| compound | symmetry | system | theory | remark | result |
|---|---|---|---|---|---|
| rhabdophane-type NdPO4 | - | - | r²SCAN | - | one-dimensional r.m.s. amplitude of vibration of neodymium atoms at 0 K 0.032 angstrom; one-dimensional r.m.s. amplitude of vibration of phosphorus atoms at 0 K 0.041 angstrom; one-dimensional r.m.s. amplitude of vibration of oxygen atoms at 0 K 0.059 angstrom |
| SnNa6Cl8 | Fm-3m | - | r²SCAN+rVV10 | - | average vibrational frequency of the sodium atoms 154 cm^-1; average vibrational frequency of the tin atoms 95 cm^-1; average vibrational frequency of the chlorine atoms 136 cm^-1 |
| ordered Ba0.5Sr0.5TiO3 | P4/mmm | hole-type charge carriers | r²SCAN+SOC | - | 600 K Seebeck coefficient when doped to 1e+18 carriers per cubic centimeter 810 uV/K; 600 K Seebeck coefficient when doped to 1e+19 carriers per cubic centimeter 612 uV/K; 600 K Seebeck coefficient when doped to 1e+20 carriers per cubic centimeter 414 uV/K; 600 K Seebeck coefficient when doped to 1e+21 carriers per cubic centimeter 220 uV/K |
| NbScO4 | Cmmm | - | r²SCAN | has imaginary modes; without LO-TO splitting | highest Γ-point phonon frequency 807 cm^-1 |